1. monoclinic Ga2O3, Be–Li complex (Be_Ga–Li_Ga), charge 0, spin 1/2, on the Ga site with 4 O at a mean 1.84 Å and the Ga site with 4 O at a mean 1.84 Å, about C1 symmetry, nucleus: Ga with 4 O at 1.82 to 1.86 Å, 3.14 Å from the atom with the most spin: PBEsol on HSE06 geometries CQ(⁶⁹Ga) 18.3 MHz, integrated spin magnetization in the atom's Voronoi volume -0.002 electrons
2. amorphous phase of In-Ga-Zn-O with 1:4:1 cation stoichiometry, O atom (bonded to 2 Ga and 1 Zn at 1.82 to 1.93 Å), defect-free, quenched sample 8: HSE06 on r2SCAN geometries (remark: such values missed their lab check; a learned potential made the glass) ¹⁷O C_Q 4.41 MHz
3. bare Si(111), with adatoms and rest atoms (2×2), etch step COF2(g) → COF (on 1 Si) + F (on 1 Si) (COF2 breaking its C-F bond), 1.54 nm² cell: rev-vdW-DF2//r2SCAN+rVV10 (remark: not checked against measurements; a barrierless path may exist; a higher saddle may lie on the way; other bonds change too; the path starts from an adduct; the saddle covers only a later part of the step; the saddle covers only part of the step) backward reaction barrier 2.57 eV
4. amorphous In-Ga mixed oxide with a molar In-to-Ga ratio of 1:1, In atom (bonded to 5 O; 3.58 Å from the defect) at an O vacancy holding one H (charge +1; as H on metal; the missing O was bonded to 2 In and 1 Ga; nearest metals Ga at 1.7 Å, In at 2.2 Å, In at 2.3 Å, In at 3.6 Å and In at 3.7 Å): LAK on r2SCAN geometries (remark: such values missed their lab check, which had only other elements; a learned potential made the glass) indium-115 quadrupolar coupling C_Q 142 MHz
5. amorphous In-Zn mixed oxide with a molar In-to-Zn ratio of 5:1, O atom (bonded to 4 In; 2.46 Å from the defect) at an O vacancy holding one H (charge +1; as H on metal; the missing O was bonded to 4 In; nearest metals In at 2.0 Å, In at 2.4 Å, In at 2.4 Å, In at 2.9 Å and In at 3.4 Å): HSE06 on r2SCAN geometries (remark: such values missed their lab check; a learned potential made the glass; the sign means little, as η is near 1) ¹⁷O C_Q -1.92 MHz
6. amorphous Ga-Zn oxide (Ga:Zn = 5:1), O atom (bonded to 2 Ga and 1 Zn; 3.08 Å from the defect) at interstitial H (charge -1; as H on metal; nearest metals Ga at 1.5 Å, Zn at 2.0 Å, Ga at 3.0 Å, Ga at 3.3 Å and Ga at 3.3 Å): LAK on r2SCAN geometries (remark: such values missed their lab check; a learned potential made the glass; usually not the lowest form at this charge; includes a lasting rearrangement of the glass; the sign means little, as η is near 1) ¹⁷O C_Q -4.38 MHz
7. SiBr adsorbate on the Si-terminated (021) surface of ZrSi2 (axis setting c < a < b): rev-vdW-DF2 shortest Si(adsorbate)–Si(surface) bond length 2.41 Å, minimum adsorbate–surface Si–Zr distance 2.94 Å, d(Si–Br) in the adsorbate 2.27 Å
8. clean (-111) face of ZrO2 in the monoclinic phase, N atom (bonded to 2 C and Zr; one of 2 alike) of intact adsorbed Zr(NEtMe)4, coverage 0.75 per nm²: r2SCAN ΔSCF on r2SCAN+rVV10 geometries (remark: its lab check passed, but had no case like this) N 1s core ionization energy (relative to the vacuum level of the surface with no adsorbate, calibrated using one experimental peak) 402.17 eV
9. isolated slab of 6 cation layers cleaved from bulk rutile TiO2 (P42/mnm) along the (110) plane, 2×1 cell, bare, doped with 2 Al for Ti and 1 O vacancy per 38 Å² cell, dopants in the outermost cation layer: r2SCAN+rVV10 (remark: not checked against measurements) average bond-vector distortion on doping, cation layer 1 counted from the dopant side 0.54 Å, average bond-vector distortion on doping, cation layer 2 counted from the dopant side 0.07 Å, average bond-vector distortion on doping, cation layer 3 counted from the dopant side 0.03 Å, average bond-vector distortion on doping, cation layer 4 counted from the dopant side 0.02 Å, average bond-vector distortion on doping, cation layer 5 counted from the dopant side 0.01 Å, average bond-vector distortion on doping, cation layer 6 counted from the dopant side 0.00 Å
10. bare Ag(111), C atom (in C2H5; bonded to 2 H and C, and to Ag of the surface) of the adsorbed product of the step ZnEt2 → ZnEt* + Et*, coverage 0.87 per nm²: r2SCAN ΔSCF on r2SCAN+rVV10 geometries (remark: its lab check passed, but had no case like this; the product may have lower forms) BE(C 1s) relative to the Fermi edge with single-line experimental calibration 282.71 eV
11. CF3C(O)O/Ir(100) adsorption system: rev-vdW-DF2 minimum adsorbate–surface O–Ir distance 2.09 Å, d(O–C) in the adsorbate 1.26 Å, r(C–C) within the adsorbate 1.55 Å, d_max(C-F) within the adsorbate 1.35 Å
12. gas-phase abstraction from GaF3 by SiCl3 to form GaF2 and SiCl3F: ωB97M-V//ωB97X-D3(BJ) Eckart tunnelling factor κ at 100 °C for the highest TS 1, Eckart tunnelling factor κ at 200 °C for the highest TS 1, Eckart tunnelling factor κ at 300 °C for the highest TS 1, Eckart tunnelling factor κ at 400 °C for the highest TS 1